Calculated properties

According to r2SCAN, hole self-trapping in stannite SnBeCu2S4 (remark: no self-trapped carrier was found) has a polaron self-trapping energy of 0.00 eV.

According to r2SCAN+rVV10, hole self-trapping in rhombohedral Cd4MgTe5 (No. 160) (remark: no self-trapped carrier was found) has a polaron self-trapping energy of 0.00 eV.

According to r2SCAN, a self-trapped electron in YSc3Se6 (P21/m) (remark: no self-trapped carrier was found) has a polaron self-trapping energy of 0.00 eV.

At the r2SCAN+rVV10 level, a self-trapped hole in příbramite (CuSbSe2) (Pnma) (remark: no self-trapped carrier was found) shows a polaron self-trapping energy of 0.00 eV.

According to r2SCAN, hole self-trapping in orthorhombic ZnHgS2 (No. 31) (remark: no self-trapped carrier was found) has a polaron self-trapping energy of 0.00 eV.

According to r2SCAN, a self-localized electron in monoclinic Pb3GeO5 (No. 4) (remark: no self-trapped carrier was found) has a polaron self-trapping energy of 0.00 eV.

At the r2SCAN+rVV10 level, a self-localized electron in triclinic C20H44Li2N4 (No. 2) (remark: no self-trapped carrier was found) shows a polaron self-trapping energy of 0.00 eV.

According to r2SCAN, hole self-trapping in monoclinic Zn2Si2AsP3 (No. 5) (remark: no self-trapped carrier was found) has a polaron self-trapping energy of 0.00 eV.

At the r2SCAN+rVV10 level, a self-trapped electron in pyrite-type MgTe2 (Pa-3) shows a polaron self-trapping energy of 0.09 eV, a level depth from the CBM (E_CBM − E) of 0.66 eV, a lattice distortion energy of 0.57 eV and a barrier height for site-to-site hopping of 0.09 eV.

According to r2SCAN, a self-trapped hole in AgMgVO4 (Pnma) has a polaron self-trapping energy of 0.46 eV, a trap level above the valence band edge of 1.16 eV, a lattice distortion energy of 0.70 eV and a barrier height for site-to-site hopping of 0.13 eV.

According to r2SCAN, a self-trapped electron in Ag2Al2Se3S (C2) (remark: no self-trapped carrier was found) has a polaron self-trapping energy of 0.00 eV.

According to r2SCAN+rVV10, a self-trapped hole in Pt2SnS6 (C2/m) (remark: no self-trapped carrier was found) has a polaron self-trapping energy of 0.00 eV.